Calculated properties

1. SiO2(101) (α-cristobalite, OSiMe3: 2.4 nm⁻², OH: 2.4 nm⁻²), C atom (in C5H2F6O2; bonded to 2 C and O) of reacted hexafluoroacetylacetone (enol) (turned into C6H5F6O2 (with CH3 from the slab, on Si)), surface coverage 0.61 nm⁻²: r2SCAN ΔSCF on r2SCAN+rVV10 geometries (remark: not checked against measurements; one of several forms of this termination; other products may be lower) relative C 1s binding energy (zero at C bonded to O and 2 C in Hhfac vapour, 1.23, 1.43 and 1.54 Å from the neighbouring heavy atoms) -2.66 eV, initial-state part of the C 1s shift (relative to C bonded to O and 2 C in gaseous Hhfac, 1.23, 1.43 and 1.54 Å from its heavy neighbours) -1.85 eV, final-state (screening) part of the C 1s shift (relative to C bonded to O and 2 C in gaseous Hhfac, 1.23, 1.43 and 1.54 Å from its heavy neighbours) -0.81 eV